r2SCAN predicts that Hf₁₀Ge₄Si₈SbTe in Pmmn has a net magnetic moment μ of 0.00 μ_B/atom.
r2SCAN gives MgCd₂O₃ in Immm a net magnetic moment μ of 0.00 μ_B/atom.
r2SCAN+rVV10 gives KNa₃Pb₄Te₂Se₄ in R3̄m a net magnetic moment μ of 0.00 μ_B/atom.
r2SCAN gives Pd7Al8 in Pm-3m a net magnetic moment μ of 0.00 μ_B/atom.
r2SCAN+U predicts that ThPa3NbV4Si3O28 in P1 has a net magnetic moment μ of 0.00 μ_B/atom.
r2SCAN gives Ba₇Ta₆O₂₁ in C2/m a net magnetic moment μ of 0.00 μ_B/atom.
r2SCAN gives Zn₁₆Sn₈Si₈BiP₃₁ in P1 a net magnetic moment μ of 0.00 μ_B/atom.
r2SCAN gives Mn₂₃B₂C₄ in Imm2 (remark: the magnetic order is undecided) a net magnetic moment μ of 0.02 μ_B/atom.
r2SCAN predicts that CuGa₄As₃S₂ in I4̄m2 has a net magnetic moment μ of 0.00 μ_B/atom.
r2SCAN predicts that HfW₇N₁₂ in P3̄1m has a net magnetic moment μ of 0.00 μ_B/atom.
r2SCAN predicts that T′-Pr₂CuO₄ in I4/mmm (remark: 4f moments left out) has a net magnetic moment μ of 0.00 μ_B/atom.
r2SCAN+U predicts that SrCa₃Mn₈O₁₆ in P1 has a net magnetic moment μ of 0.00 μ_B/atom.
r2SCANh predicts that K₇YIrTa₇O₂₄ in P1 has a net magnetic moment μ of 0.00 μ_B/atom.
r2SCAN gives Sc₂SiS in Cmcm a net magnetic moment μ of 0.00 μ_B/atom.
r2SCAN gives Ba2Os2Cu4P5 in I4/mmm a net magnetic moment μ of 0.00 μ_B/atom.
r2SCAN+U predicts that Pb₃CdRu₄O₁₄ in R3̄m (remark: the magnetic order is undecided) has a net magnetic moment μ of 0.27 μ_B/atom.
r2SCAN gives Tl₂S₃ in P3m1 a net magnetic moment μ of 0.00 μ_B/atom.
r2SCAN predicts that K₂MgSi in P6₃/mmc has a net magnetic moment μ of 0.00 μ_B/atom.
r2SCAN predicts that Ir₆ZnGa₂Al₃ in Immm has a net magnetic moment μ of 0.00 μ_B/atom.
r2SCAN predicts that Pt4Bi3Sb5 in P-1 has a net magnetic moment μ of 0.00 μ_B/atom.
r2SCAN+rVV10 predicts that K3GdI6 in C2 (remark: the magnetic order is undecided) has a net magnetic moment μ of 0.70 μ_B/atom.
HSE06 predicts that CTAS (Ca₃Al₃TaSi₂O₁₄) has a net magnetic moment μ of 0.00 μ_B/atom.
r2SCANh gives Cu₁₅AuB₁₆S₃₂ in P4̄ a net magnetic moment μ of 0.00 μ_B/atom.
r2SCAN predicts that PdCu₆Au₆Zn₃ in P4/mmm has a net magnetic moment μ of 0.00 μ_B/atom.
r2SCAN+rVV10 gives SnTeO₄F₂ in P2/c a net magnetic moment μ of 0.00 μ_B/atom.
HSE06 gives La5Al3Ge3O18 in P-1 a net magnetic moment μ of 0.00 μ_B/atom.
r2SCAN predicts that B2 PdAl in Pm3̄m has a net magnetic moment μ of 0.00 μ_B/atom.
r2SCAN predicts that LaHf₃N₄ in P6₃/mmc has a net magnetic moment μ of 0.00 μ_B/atom.
r2SCAN+rVV10 gives Cs4AgI3 in P4/mmm a net magnetic moment μ of 0.00 μ_B/atom.
HSE06 gives BaCu₆HgIn₆O₁₄ in R3̄ a net magnetic moment μ of 0.00 μ_B/atom.
r2SCAN gives Na₈Ba₄Mg₃Zn(PO₄)₈ in P1̄ a net magnetic moment μ of 0.00 μ_B/atom.
r2SCAN gives CuGe₂ in Fm3̄m a net magnetic moment μ of 0.00 μ_B/atom.